First-principles data

## β-gallium(III) oxide in C2/m, (F_{O} + Mg_{Ga}) complex, charge +1, spin 1/2, on the O site with 3 Ga at a mean 1.91 Å and the Ga site with 6 O at a mean 2.00 Å, about C1 symmetry, nucleus: O with 2 Ga at 1.82 Å and 1 Mg at 1.96 Å, 2.84 Å from the atom with the most spin
HSE06 hybrid DFT results
local p-channel spin population (PAW-sphere projection): 0.028 electrons

## monoclinic hafnia, (Lu_{Hf} + Nb_{Hf}) complex, charge +1, spin 1/2, about C1 symmetry, nucleus: O with 3 Hf at 2.03 to 2.16 Å, 2.74 Å from the atom with the most spin
HSE06 hybrid DFT results
local p-channel spin population (PAW-sphere projection): 0.055 electrons